DFT results

| Compound | Symmetry | System | Theory | Result | experimental value |
|---|---|---|---|---|---|
| WSSe | P3m1 | +1.5% uniaxial strain along [11-20], other dimensions held | PBE+D3(BJ) | mean distance to the nearest neighbour 2.461 Å; shortest distance from W to its first shell of neighbours 2.411 Å; longest distance from W to its first shell of neighbours 2.540 Å | - |
| HfZr3S8 | Amm2 | - | DFT (r2SCAN) | hole mass (harmonic mean over directions) 0.427 m_e | - |
| hexagonal WS2 | #194 | +3.6% biaxial strain in the (0001) plane | hybrid DFT (HSE06) | theoretical band gap 1.0 eV | unstrained WS2 (P63/mmc): band gap 1.35 eV (indirect) |
| monoclinic HfTaTe4 | #10 | - | DFT (r2SCAN) | density of states within about 0.2 eV of the Fermi level 0.481 states/eV per atom | - |